At the GGA-PBEsol level, GaAlAsBi (R3m, No. 160) (on the lattice of GaAlAsSb) shows a theoretical energy gap of 0.00 eV.
At the PBEsol+D3(BJ) level, Mg₃SnS₄ (P4/mmm, No. 123) (+1.8% shear strain between [100] and [001]) shows a theoretical energy gap of 0.00 eV.
At the HISS level, WNi₃ (Pm3̄m, No. 221) shows a theoretical energy gap of 0.00 eV.
According to HSE, La₂AgCd₃ (P6̄m2, No. 187) has a theoretical energy gap of 0.00 eV.